compound; space group; case; method; remark; result
wet-etch step in which H3PO4 in water breaks the Ta-O bond of the Ta2O5 cluster model TaO(OH)2-OTaO(OH)2; -; 1 further explicit water, 1 mol/L etchant, metal-first pathway (the new group binds the metal first); ωB97M-V/SMD//B3LYP-D4; "this method missed its lab check; the metal has fewer neighbors than in many solids, so may react far more easily than its film; the metal may hold too few waters; ωB97M-V's barriers on metals are below measured ones; forms with a further bridge, which can be much lower, were left out"; "Gibbs free energy of activation ΔG‡ at 25 °C for the greatest climb from the reactants or any previously reached minimum 64.4 kJ/mol; log10 of the reaction rate per bond in 1/s from the Eyring equation at 25 °C with 1 M etchant 1.5"
W on Ga's site near the interface of amorphous Al2O3 on β-Ga2O3(-201); -; β-Ga2O3, 7.0 Å from interface 1; TASK; one site in one model; "charge transition level (CTL) +3/+2 with the β-Ga2O3 VBM set to zero 1.35 eV; charge transition level (CTL) +2/+1 with the β-Ga2O3 VBM set to zero 2.35 eV; charge transition level (CTL) +1/0 with the β-Ga2O3 VBM set to zero 3.35 eV"
aqueous-phase [GaI2(H2O)4]+; -; singlet octahedral complex; ωB97M-V/SMD//B3LYP-D4 with no outer waters; -; "WBI of the Ga-I bond 0.84; lowest Ga–OH2 Wiberg bond index 0.33; maximum Ga–OH₂ Wiberg bond index 0.34"
initially bare tetragonal SrTiO3(001), SrO-ended, after adsorbing 0.8 HBr per nm²; -; reaction HBr(g) → HBr(surface, split or whole), 1.21 nm² cell; (RPA+rSE)@PBEsol//r2SCAN+rVV10; "not checked against measurements; rSE may overbind here"; mean energy of reaction for building up this coverage from zero -2.56 eV
TiSi2; Cmcm; vacancy-assisted Li migration, replacing silicon, paired with a silicon vacancy, axes a < c < b, rich limits from the pure elements or spontaneous vacancy formation, competing compounds not considered; RPBE on r2SCAN geometries; "the same calculation in r2SCAN missed its lab check; diffusion in real samples may be far faster"; "Q with thermal equilibrium vacancies (Ti-rich limit) 0.90 eV; Q with thermal equilibrium vacancies (Si-rich limit) 1.59 eV"
a-InZnO (In:Zn = 1:2); -; "O atom (of a hydroxyl; neighbours Zn at 1.92 Å (which has 4 O), Zn at 2.02 Å (4 O), In at 2.34 Å (6 O); H at 1.031 Å; 1.03 Å from the defect) at interstitial H (charge +1; as a hydroxyl; nearest metals Zn at 2.3 Å, Zn at 2.4 Å, Zn at 2.5 Å, In at 2.6 Å and Zn at 2.7 Å), broadening width 1 eV, energies corrected to reproduce the experimental peak in ZnO"; LAK with a full core hole on r2SCAN geometries; "not checked against measurements; a learned potential made the glass; includes a lasting rearrangement of the glass"; "X-ray absorption cross-section σ at O K-edge peak 1 of 2 0.98 Mb; X-ray absorption cross-section σ at the 2nd of 2 O K-edge peaks 1.24 Mb"
P42/nmc-phase Hf0.5Zr0.5O2 whose cation sites are 6.25% Sr and whose O sites are 3.12% vacant, the vacancies compensating the dopant; -; polar-phase (001) in-plane lattice, ε_∥ = +2%, this phase in its lowest-energy epitaxial orientation, single quasirandom Hf15Zr15Sr2O62 supercell; r2SCAN+rVV10; the tetragonal cell is distorted, and is tetragonal only on average; "Sr effective coordination number 6.6; mean bond length around Sr 2.500 Å; Hf effective coordination number 6.2; mean bond length around Hf 2.126 Å; Zr effective coordination number 6.4; mean bond length around Zr 2.153 Å"
surface-hydroxylated m-HfO2(-111) (2.3 OH_t and 2.3 OH_br per nm²); -; "N atom (in C16H41HfN4; bonded to H, 2 C and Hf) of reacted Hf(NEt2)4 (turned into C16H41HfN4 (with H from the slab, on O)), θ = 0.57 nm⁻²"; PBEsol ΔSCF on r2SCAN+rVV10 geometries; "its lab check passed, but had no case like this; other products may be lower"; N 1s core ionization energy (relative to the vacuum level of the surface with no adsorbate, calibrated using one experimental peak) 404.35 eV
reaction RuF* + H* → Ru* + HF* on Al/Ru-terminated RuAl(110); -; -; harmonic transition-state theory on RPBE//rev-vdW-DF2; "the saddle is only one stage's, and another may be higher; DFT didn't follow the whole path"; "log10 of the forward rate constant in s⁻¹ at 200 °C, per site at unit coverages -4.8; log10 of the forward rate constant in s⁻¹ at 300 °C, per site at unit coverages -1.6; log10 of the forward rate constant in s⁻¹ at 400 °C, per site at unit coverages 0.6; log10 of the site-normalized backward rate constant in s⁻¹ at unit coverages, 300 °C 10.6"
amorphous oxide with a metal composition of In:Ga:Zn = 4:1:1; -; "O atom (bonded to 3 In; 3.77 Å from the defect) at an O vacancy holding one H (charge -1; as H on metal; the missing O was bonded to 3 In; nearest metals In at 1.4 Å, In at 2.2 Å, In at 2.6 Å, In at 3.6 Å and Ga at 3.8 Å)"; r2SCAN meta-GGA; "not checked against measurements; a learned potential made the glass; metals trap two of the electrons, and in HSE06 such forms are almost never as stable as charge +1; includes a lasting rearrangement of the glass; without the cell's charged background, about 0.2 eV higher per unit of positive charge; with the core hole its sign may differ"; "initial-state O 1s core-level binding energy shift relative to the O average in the defect-free film -0.23 eV; initial-state O 1s core-level binding energy shift relative to the same atom in the defect-free structure 0.17 eV"
Mo; Im-3m; cleavage through a sheet of interstitial C in the (100) plane, 2.52 C per nm² or 1 per 4 primitive cells of the plane, neutral cell, cut between atomic planes 1.58 Å apart; PBEsol on rescaled r2SCAN geometries; "not checked against measurements; may be of another magnetic state"; "change in relaxed ideal work of fracture per C atom (energy at the new surface minus that in the bulk, negative if embrittling) -2.54 eV; relative change in relaxed W_sep vs. the pure crystal -14.7 %; relaxed W_sep (total for the two surfaces) 6.04 J m⁻²"
amorphous In-Ga-Zn oxide (In:Ga:Zn = 1:3:6); -; "O atom (bonded to 1 In and 3 Zn; 3.49 Å from the defect) at an O vacancy (charge +2; the missing O was bonded to 4 Zn; nearest metals Zn at 2.1 Å, Zn at 2.6 Å, Zn at 2.8 Å, Zn at 2.9 Å and Ga at 3.5 Å)"; r2SCAN meta-GGA; "not checked against measurements; a learned potential made the glass; without the cell's charged background, about 0.2 eV higher per unit of positive charge; with the core hole its sign may differ"; "initial-state O 1s core-level binding energy shift relative to the O average in the defect-free film 0.50 eV; initial-state O 1s core-level binding energy shift relative to the same atom in the defect-free structure 0.27 eV"
a-InZnO (In:Zn = 1:3); -; "O atom (bonded to 1 In and 3 Zn; 3.01 Å from the defect) at interstitial H (charge -1; as a hydroxyl; nearest metals Zn at 2.4 Å, Zn at 2.9 Å, In at 2.9 Å, Zn at 2.9 Å and In at 3.0 Å)"; r2SCAN meta-GGA; "such values missed their lab check; a learned potential made the glass; it may ionize in a larger cell; metals trap two of the electrons, and in HSE06 such forms are almost never as stable as charge +1; includes a lasting rearrangement of the glass"; "¹⁷O quadrupole coupling C_Q (eQV_zz/h) -2.66 MHz; electric-field-gradient (EFG) asymmetry η 0.38"
the gas-phase oxidative addition NiCl2 + H2S → NiH(SH)Cl2; -; -; PBE0-D3(BJ)//ωB97X-D3(BJ); "the same calculation in ωB97M-V missed its lab check on transition metals' reaction enthalpies; spin-contaminated; a species has a lower, rearranged form"; enthalpy of reaction at 298 K 164.9 kJ/mol
a-InGaO (In:Ga = 3:1); -; "O atom (bonded to 3 In and 1 Ga; 3.92 Å from the defect) at interstitial H (charge -1; as a hydroxyl; nearest metals Ga at 2.3 Å, Ga at 2.4 Å, In at 2.8 Å, In at 3.0 Å and In at 3.1 Å)"; r2SCAN meta-GGA; "such values missed their lab check; a learned potential made the glass; it may ionize in a larger cell; metals trap two of the electrons, and in HSE06 such forms are almost never as stable as charge +1"; "¹⁷O quadrupole coupling C_Q (eQV_zz/h) 1.80 MHz; electric-field-gradient (EFG) asymmetry η 0.64"
Ge(111), with one H on each top Ge atom; -; ordered monolayer of the alkyne C10H18 (Ge-H* + R-C≡CH → Ge-CH=CHR*, R = octyl); optB88-vdW on rev-vdW-DF2 geometries; "not checked against measurements; a small difference, which magnifies errors"; energy change per molecule added on taking the packing density from 3.61 to 4.81 per nm² (negative if energy is released) -3.1 eV
rutile SnO2; P42/mnm; Tc_Sn, overall spin moment 1 μB when the defect charge is +2, 2 μB when it is +1; DD-r2SCAN; -; "configuration-coordinate difference ΔQ between the q = +2 and q = +1 equilibrium geometries 1.43 amu^½ Å; maximum ionic displacement between the +2 and +1 charge states 0.08 Å"
pristine Al(111); -; "Si atom (in Cl5Si2; bonded to 3 Cl and Si) of reacted Si2Cl6 (split into Cl5Si2 (on Al) and Cl (on Al)), θ = 0.91 nm⁻²"; r2SCAN ΔSCF on r2SCAN+rVV10 geometries; "not checked against measurements; other products may be lower; a charge-transfer final state, so the main line may lie higher"; "Si 2p3/2 binding energy shift with respect to Si bound to 3 Cl and another Si in gaseous Si2Cl6 (adsorbate-free surface's work function added) -2.72 eV; Si 2p3/2 binding-energy shift due to final-state screening (relative to Si with bonds to 3 Cl and Si in Si2Cl6 vapour, after adding the adsorbate-free surface's work function) -1.88 eV"
Si(110), with one H on each top Si atom; -; "etch step (*Si)(*SiH)SiF2 + F2(g) → (*SiH)SiF3 + *SiF (F2 breaking the Si-Si back bond; once the site has reacted with 1 HF), 1.25 nm² cell"; r2SCAN+rVV10; -; zero-point vibrational energy (ZPVE) contribution to the reaction energy from isolated reactants to product 0.09 eV
polar orthorhombic (Pca21) Hf0.75Zr0.25O2 with Ti on 6.25% of the cation sites; -; cell and ions relaxed to zero stress, single Hf23Zr7Ti2O64 SQS cell, single-domain state, 1 along the long axis, 3 along P measured from the fluorite phase; DFT-LDA; not checked against measurements; "elastic stiffness constant C44 92 GPa; elastic stiffness constant C55 96 GPa; elastic stiffness constant C66 139 GPa"
2×1-reconstructed silicon (001) surface passivated with hydrogen; -; "reaction Ga(CH3)3(g) + H* → Ga(CH3)2* + CH4(g) (exchange with a surface group; the two bonds swap partners) at a surface Ge atom next to Ge, 2.36 nm² surface cell"; HSE06-D3(BJ)//r2SCAN+rVV10 with a ωB97M-V cluster correction; not checked against measurements; "E(pre-reaction complex) − E(surface) − E(gas-phase reactant) -0.48 eV; overall reaction energy ΔE (isolated reactants → isolated products) -1.14 eV; energy of the adsorbed products relative to the separated reactants, prior to desorption -1.34 eV; desorption energy of the gaseous byproduct 0.20 eV"
tetragonal TiBaO3; -; Pd_Ti, growth conditions chosen to minimise the dopant's formation energy, chemical potentials of -0.08 eV (Pd) and -8.63 eV (Ti) referenced to the elements; r2SCAN with HSE06 band edges; "the perfect host is probably unstable at 0 K; a lower state may be missing; not checked against measurements"; formation energy in the -3 charge state with the Fermi level at the valence band maximum 7.45 eV
the reaction Al(CH3)2Cl* → Al(CH3)2* + Cl* on Al-terminated D023-ZrAl3(110); -; -; harmonic transition-state theory on RPBE//rev-vdW-DF2; -; "log₁₀ of the forward rate constant k_f (s⁻¹) at 200 °C 11.8; log₁₀ of the forward rate constant k_f (s⁻¹) at 300 °C 12.0; log₁₀ of the forward rate constant k_f (s⁻¹) at 400 °C 12.1; log10 of the site-normalized backward rate constant in s⁻¹ at unit coverages, 300 °C 11.0; log10 of the reactive sticking coefficient at 300 °C -1.1"
α-cristobalite SiO2(101) with NH2 at an areal density of 4.9 × 10¹⁴ cm⁻²; -; reaction N-H* + MgCp2 → N-Mg(C5H5)* + CpH (first ligand exchange), 1.63 nm² surface cell; HSE06-D3(BJ)//r2SCAN+rVV10; the surface is metastable, as it has a lower form; "calculated thin-slab band gap including surface states before the reaction 6.05 eV; position of the slab's highest filled level on the vacuum scale prior to the reaction step -6.70 eV; E_LUMO of the slab vs. vacuum (before the step) -0.64 eV; calculated thin-slab band gap with surface states for the product surface after any gaseous product has desorbed 4.85 eV; E_HOMO − E_vac of the slab after the reaction step with any gaseous product removed -5.90 eV; vacuum-referenced LUMO level of the slab after the step and desorption of any gaseous product -1.05 eV"